First-principles data

Crystal  Space group  System  Method  Remark  ⁵⁵Mn quadrupole coupling constant CQ [MHz]
diamond cubic Si  Fd-3m  Mn on Si's site, charge -2, spin 5/2, about Td symmetry, nucleus: Mn with 4 Si at 2.43 to 2.44 Å, part of the defect and with the most spin  PBEsol on HSE06 geometries  not checked against measurements  0.00